Calculated properties

Crystal, Space group, Case, Functional, Remark, Result
BaCoSi2O6, C2/c, -, r2SCAN+U, the magnetic order is undecided, maximum local moment m_max 2.54 μ_B; volume magnetization μ_0M 0.00 T; energetic preference for ferromagnetism over the lowest-lying alternative ordering 0.0 meV per magnetic atom
rhodium boride (Rh3B), Cmcm, -, DFT-r2SCAN, -, ρ 11.07 g/cc; cohesive energy (E_coh) 5.84 eV atom⁻¹; electronic DOS g(E_F) 0.96 per eV per atom
cesium nickel oxide (Cs3Ni2O5), Cm, -, r2SCAN+rVV10, -, mean atomic volume 23.2 Å3/atom
trigonal platinum dibismuthide, P31m, -, DFT-PBE, -, net magnetization 0.00 μ_B/atom
intermetallic Ca2PdSn, Fm-3m, -, DFT-PBE, -, enthalpy of formation -0.60 eV atom⁻¹
K4S3, R-3m, -, r2SCAN+rVV10, -, net magnetization 0.00 μ_B/atom
K3Co2H9, R3m, no spin, DFT-r2SCAN, -, mean atomic volume 12.7 Å3/atom
strontium europium arsenide (SrEuAs), I4/mmm, -, DFT-r2SCAN, -, mean atomic volume 30.5 Å3/atom